Calculated properties

rhombohedral YIn2GaO6 (space group R3)
functional: GGA-PBE
lowest q = 0 optical phonon frequency ν_opt (minus sign if imaginary): 130.9 cm-1

cubic VFeSb (space group F-43m)
functional: GGA-PBEsol
lowest q = 0 optical phonon frequency ν_opt (minus sign if imaginary): 223.1 cm-1

MoSeTe, sheet, +2.4% biaxial strain in its plane
functional: LDA
lowest q = 0 optical phonon frequency ν_opt (minus sign if imaginary): 135.1 cm-1

rhombohedral Mg2AsCl (space group R3m), in the Mg2PCl lattice
functional: GGA-PBEsol
lowest q = 0 optical phonon frequency ν_opt (minus sign if imaginary): 49.40 cm-1

hexagonal In2VCS (space group P-6m2)
functional: SevenNet-0 (machine-learned potential)
lowest q = 0 optical phonon frequency ν_opt (minus sign if imaginary): -146.1 cm-1

monoclinic SnSi5C3Ge3 (space group Cm)
functional: SevenNet-0 (machine-learned potential)
lowest q = 0 optical phonon frequency ν_opt (minus sign if imaginary): 56.82 cm-1

AlBN2 (space group P3m1)
functional: AM05
lowest q = 0 optical phonon frequency ν_opt (minus sign if imaginary): 302.1 cm-1
mean clamped-ion dielectric constant: 4.918

rock-salt ZrN, uniaxially strained by -1.6% along [110]
functional: SevenNet-l3i5 (machine-learned potential)
lowest q = 0 optical phonon frequency ν_opt (minus sign if imaginary): 452.5 cm-1

cubic Sr2TiSnO6 (space group Fm-3m), in the Ba2TiSnO6 lattice
functional: GGA-PBE
lowest q = 0 optical phonon frequency ν_opt (minus sign if imaginary): -113.2 cm-1
mean clamped-ion dielectric constant: 5.098
orientationally averaged refractive index in the long-wavelength limit: 2.258
birefringence n_∥ − n_⊥ relative to the optic axis: 0.000

trigonal Zn3S2Te (space group P3m1)
functional: Stillinger-Weber (force field)
lowest q = 0 optical phonon frequency ν_opt (minus sign if imaginary): 68.44 cm-1

trigonal Mg2ZnO3 (space group P-3m1), uniaxially strained by -1.5% along [0001], zero transverse strain
functional: PBEsol+D3(BJ)
lowest q = 0 optical phonon frequency ν_opt (minus sign if imaginary): 155.9 cm-1
mean clamped-ion dielectric constant: 3.728
orientationally averaged refractive index in the long-wavelength limit: 1.931
birefringence n_∥ − n_⊥ relative to the optic axis: -0.026

trigonal Mg2Zn2S3Se (space group P3m1)
functional: GGA-PBE
lowest q = 0 optical phonon frequency ν_opt (minus sign if imaginary): 45.38 cm-1